First-principles data

[rVV10] TiSHBr (R3m), on the lattice of TiSHCl: mean electron effective mass = 1.14 m_e
[r2SCAN+rVV10] monoclinic C4MnNS5 (C2/c), 4 GPa: volume = 17.7 Å³/atom
[MACE-MPA-0 (machine-learned potential)] cubic FeGaMnTi (P-43m): shear modulus (Hill average) = 77.94 GPa, Young's modulus (Hill average) = 196.0 GPa, elastic constant C11 = 191.3 GPa, elastic constant C12 = 106.3 GPa, elastic constant C44 = 116.9 GPa, Poisson's ratio (Hill average) = 0.257
[DFT-PBEsol] MoReSe4, two-dimensional crystal: density of states within about 0.2 eV of the Fermi level = 0.423 states/eV per atom